When the (010) surface of SnSi3CGe3 (Amm2) (12.3 Å film) is calculated with r2SCAN (remark: doubtful: it includes the strain energy of another functional's geometry), the γ_surf is 0.46 J m⁻².

We ran LDA on a 2D form of orthorhombic MoSSe (Pnnm) (2L) and found that its direction-averaged hole mass mh (harmonic mean) is 1.410 mₑ.

We ran HISS on the orthorhombic Sc2SbBi (100) surface (Pbcm) (8.3 Å slab) (remark: doubtful: it includes the strain energy of another functional's geometry) and found that its γ_surf is 0.94 J m⁻².

We ran MACE-MPA-0 (machine-learned potential) on the (11-20) surface of In2GaPSb2 (P3m1) (6.5 Å film) and found that its γ_surf is 0.42 J m⁻².

When orthorhombic Sr4RuGaO8 (Cmmm) is calculated with LDA (remark: not the ground state; doubtful: it includes the strain energy of another functional's geometry), the enthalpy of formation is -2.63 eV atom⁻¹.

We ran HSE06 on the monoclinic Zr2In (001) surface (C2/m) (13.8 Å slab) and found that its N(E) within ~0.2 eV of EF is 0.685 states/eV per atom.

When Cs3RbPd2H4 (Amm2) is calculated with HSE06, the mass density is 4.312 g/cm³, the avg. NN distance rNN is 2.275 Å, the cell length a is 6.358 Å, the b lattice parameter is 6.362 Å, the lattice parameter c is 13.35 Å and the average distance between Cs and its 5 nearest neighbours is 3.177 Å.

When the (10-10) surface of Cs2InBiI6 (R-3) (7.7 Å film) is calculated with BEEF-vdW (remark: doubtful: it includes the strain energy of another functional's geometry), the γ_surf is 0.15 J m⁻².

We ran MACE-MPA-0 (machine-learned potential) on the neutral V_La defect in tetragonal LaScPd2 (P4/mmm) (32-atom cell, μi = μi(pure element)) and found that its defect formation enthalpy ΔHf is 0.93 eV.

When the neutral H_i defect in monoclinic Hf3PtSe8 (C2/m) (36-atom cell, μi = μi(pure element)) is calculated with r2SCAN (remark: doubtful: it includes the strain energy of another functional's geometry), the defect formation enthalpy ΔHf is 0.90 eV.

We ran PET-OMAD-S (machine-learned potential) on Zr2AuAg (P4mm) and found that its G_Hill is 52.07 GPa, its Young's modulus (Voigt–Reuss–Hill average) is 136.8 GPa, its elastic stiffness coefficient c11 is 157.3 GPa, its elastic stiffness coefficient c12 is 116.1 GPa, its elastic stiffness coefficient c13 is 92.60 GPa and its elastic stiffness coefficient c33 is 180.8 GPa.

When the neutral V_Cd defect (site 2 of 4) in orthorhombic PbCd7S8 (Amm2) (32 atoms/cell) is calculated with PBEsol, the calculated widest gap in the density of states around EF is 0.768 eV and the calculated E_gap (HOMO-LUMO) is 0.000 eV.

We ran r2SCAN on hexagonal BaSrO2 (P-6m2) and found that its volume is 18.7 A^3/atom.

We ran HSE06 on orthorhombic SrSnS2 (Pmn21) and found that its cell length a is 4.168 Å, its b lattice parameter is 11.92 Å and its lattice parameter c is 4.279 Å.

When tetragonal CsRbOsO4 (I-4) is calculated with PBEsol (remark: without LO-TO splitting), the highest phonon wavenumber at q = 0 (without LO–TO splitting) is 882 cm⁻¹.

When the (010) surface of SrLaAgSTe2 (Cmcm) (21.6 Å film) is calculated with HISS, the electron affinity χ is 2.39 eV.